We ran HSE06 hybrid DFT on a Pt_Zr center in baddeleyite (ZrO₂) (charge -3, spin 1/2, about C1 symmetry, nucleus: O with 1 Pt at 2.03 Å and 3 Zr at 2.07 to 2.23 Å, 2.03 Å from the atom with the most spin) (remark: this charge is never the stable one) and found that its ¹⁷O isotropic hyperfine coupling constant is -9.41 MHz, its anisotropic ¹⁷O hyperfine coupling constant b (A∥ = a + 2b) is -2.18 MHz, its ¹⁷O quadrupole coupling constant is -2.97 MHz, its EFG asymmetry (Vxx − Vyy)/Vzz is 0.21, its N↑ − N↓ in the atom's Voronoi cell is 0.016 electrons and its atomic s spin population ρs (PAW sphere) is 0.001 electrons.

When the V_O–Mg_Al center in theta-Al₂O₃ (C2/m) (charge 0, spin 1/2, on the O site with 3 Al at a mean 1.83 Å and the Al site with 6 O at a mean 1.93 Å, about C1 symmetry, nucleus: O with 4 Al at 1.78 to 1.99 Å, 1.78 Å from the atom with the most spin) is calculated with r²SCAN on HSE06 geometries (remark: this charge is never the stable one; in a test radical the isotropic part was over 25% off the all-electron value), the ¹⁷O isotropic hyperfine coupling constant is -18.4 MHz and the anisotropic ¹⁷O hyperfine coupling constant b (A∥ = a + 2b) is -3.49 MHz.

When Al on Hf's site next to Ta on Hf's site in monoclinic HfO2 (P21/c) (charge +1, spin 1/2, about C1 symmetry, nucleus: O with 1 Al at 1.84 Å and 2 Hf at 2.04 to 2.14 Å, 2.64 Å from the atom with the most spin) is calculated with HSE06 hybrid DFT (remark: a lower, rearranged state exists), the ¹⁷O isotropic hyperfine coupling constant is -8.52 MHz, the anisotropic ¹⁷O hyperfine coupling constant b (A∥ = a + 2b) is -7.44 MHz, the ¹⁷O quadrupole coupling constant is -1.22 MHz, the EFG asymmetry (Vxx − Vyy)/Vzz is 0.42, the N↑ − N↓ in the atom's Voronoi cell is 0.041 electrons and the atomic s spin population ρs (PAW sphere) is 0.001 electrons.

We ran HSE06 hybrid DFT on the V_O–Y_Zr center in ordered Hf₀.₅Zr₀.₅O₂ (Pc) (polar orthorhombic phase, Hf and Zr in alternate (001) planes, charge +2, spin 1/2, on the O site with 1 Hf and 2 Zr at a mean 2.11 Å, about C1 symmetry, nucleus: O with 1 Zr at 2.13 Å, 2 Hf at 2.18 Å and 1 Y at 2.79 Å, 2.62 Å from the atom with the most spin) and found that its ¹⁷O isotropic hyperfine coupling constant is -8.28 MHz, its anisotropic ¹⁷O hyperfine coupling constant b (A∥ = a + 2b) is -5.82 MHz, its ¹⁷O quadrupole coupling constant is -1.52 MHz, its EFG asymmetry (Vxx − Vyy)/Vzz is 0.79, its N↑ − N↓ in the atom's Voronoi cell is 0.032 electrons and its atomic s spin population ρs (PAW sphere) is 0.001 electrons.

We ran DD-PBE0 on HSE06 geometries on a Cr_Ti center in rutile (TiO₂) (charge 0, spin 1, about C2 symmetry, nucleus: O with 2 Ti at 1.90 to 1.91 Å and 1 Cr at 2.08 Å, 2.08 Å from the atom with the most spin) and found that its ¹⁷O isotropic hyperfine coupling constant is 1.60 MHz, its anisotropic ¹⁷O hyperfine coupling constant b (A∥ = a + 2b) is 0.59 MHz, its ¹⁷O quadrupole coupling constant is -2.25 MHz and its N↑ − N↓ in the atom's Voronoi cell is -0.004 electrons.

When the Ca_Y–Ca_Y center in cubic Y₂O₃ (charge -1, spin 1/2, on the Y site with 6 O at a mean 2.28 Å and the Y site with 6 O at a mean 2.28 Å, about C1 symmetry, nucleus: O with 2 Y at 2.29 to 2.32 Å and 2 Ca at 2.49 to 2.63 Å, with the most spin) is calculated with r²SCAN on HSE06 geometries (remark: this charge is never the stable one; in a test radical the isotropic part was over 25% off the all-electron value), the ¹⁷O isotropic hyperfine coupling constant is -78.7 MHz and the anisotropic ¹⁷O hyperfine coupling constant b (A∥ = a + 2b) is -106 MHz.

When the Ti_Mg–B_Mg center in MgO (Fm3̄m) (charge -1, spin 1, about Cs symmetry, nucleus: O with 5 Mg at 1.96 to 2.06 Å, 4.79 Å from the atom with the most spin) is calculated with DD-PBE0 on HSE06 geometries, the ¹⁷O isotropic hyperfine coupling constant is -25.0 MHz, the anisotropic ¹⁷O hyperfine coupling constant b (A∥ = a + 2b) is -3.45 MHz, the ¹⁷O quadrupole coupling constant is 1.44 MHz and the N↑ − N↓ in the atom's Voronoi cell is 0.049 electrons.

When a Ga_Ge center in tetragonal GeO₂ (charge 0, spin 1/2, about Cs symmetry, nucleus: O with 2 Ge at 1.97 to 2.00 Å and 1 Ga at 2.06 Å, with the most spin) is calculated with HSE06 hybrid DFT, the ¹⁷O isotropic hyperfine coupling constant is -54.9 MHz, the anisotropic ¹⁷O hyperfine coupling constant b (A∥ = a + 2b) is -123 MHz, the ¹⁷O quadrupole coupling constant is -11.2 MHz, the EFG asymmetry (Vxx − Vyy)/Vzz is 0.40, the N↑ − N↓ in the atom's Voronoi cell is 0.805 electrons and the atomic s spin population ρs (PAW sphere) is 0.013 electrons.

When a Cr_Sn center in rutile SnO₂ (charge -1, spin 3/2, about D2h symmetry, nucleus: O with 1 Cr at 2.02 Å and 2 Sn at 2.03 to 2.04 Å, 2.02 Å from the atom with the most spin, mean of 4 alike) is calculated with DD-PBE0 on HSE06 geometries, the ¹⁷O isotropic hyperfine coupling constant is 3.19 MHz, the anisotropic ¹⁷O hyperfine coupling constant b (A∥ = a + 2b) is -1.19 MHz, the ¹⁷O quadrupole coupling constant is 6.25 MHz and the N↑ − N↓ in the atom's Voronoi cell is 0.015 electrons.

We ran HSE06 hybrid DFT on La on Hf's site next to interstitial H in HfSiO4 (I41/amd) (charge +2, spin 1, about C1 symmetry, nucleus: O with 1 Si at 1.64 Å and 1 Hf at 2.07 Å, 6.67 Å from the atom with the most spin) (remark: the defect's images may have set the spin's place) and found that its ¹⁷O isotropic hyperfine coupling constant is -32.4 MHz, its anisotropic ¹⁷O hyperfine coupling constant b (A∥ = a + 2b) is -43.3 MHz, its ¹⁷O quadrupole coupling constant is -8.52 MHz, its EFG asymmetry (Vxx − Vyy)/Vzz is 0.85, its N↑ − N↓ in the atom's Voronoi cell is 0.526 electrons and its atomic s spin population ρs (PAW sphere) is 0.012 electrons.

We ran HSE06 hybrid DFT on Al on Si's site next to N on O's site in ZrSiO4 (I41/amd) (charge +3, spin 1/2, about C1 symmetry, nucleus: O with 1 N at 1.16 Å and 2 Zr at 2.44 to 2.65 Å, 1.16 Å from the atom with the most spin) and found that its ¹⁷O isotropic hyperfine coupling constant is -12.2 MHz, its anisotropic ¹⁷O hyperfine coupling constant b (A∥ = a + 2b) is -46.5 MHz, its ¹⁷O quadrupole coupling constant is 7.71 MHz, its EFG asymmetry (Vxx − Vyy)/Vzz is 0.05, its N↑ − N↓ in the atom's Voronoi cell is 0.230 electrons and its atomic s spin population ρs (PAW sphere) is 0.002 electrons.

We ran PBEsol on HSE06 geometries on a Pb_Ga center in β-Ga₂O₃ (C2/m) (charge 0, spin 1/2, on the Ga site with 6 O at a mean 2.00 Å, about Cs symmetry, nucleus: O with 2 Ga at 1.83 to 1.93 Å and 1 Pb at 2.20 Å, 2.2 Å from the atom with the most spin, mean of 2 alike) (remark: this charge is never the stable one) and found that its ¹⁷O isotropic hyperfine coupling constant is -70.1 MHz, its anisotropic ¹⁷O hyperfine coupling constant b (A∥ = a + 2b) is -20.6 MHz, its ¹⁷O quadrupole coupling constant is 4.56 MHz and its N↑ − N↓ in the atom's Voronoi cell is 0.132 electrons.

We ran DD-PBE0 on HSE06 geometries on vanadium substituting for Ti in tetragonal SrTiO₃ (charge -1, spin 1, about C1 symmetry, nucleus: O with 1 Ti at 1.84 Å, 1 V at 2.03 Å and 2 Sr at 2.67 to 2.69 Å, 2.03 Å from the atom with the most spin) (remark: some of the distortion may be the host's own) and found that its ¹⁷O isotropic hyperfine coupling constant is 4.03 MHz, its anisotropic ¹⁷O hyperfine coupling constant b (A∥ = a + 2b) is 0.30 MHz, its ¹⁷O quadrupole coupling constant is -0.89 MHz and its N↑ − N↓ in the atom's Voronoi cell is 0.023 electrons.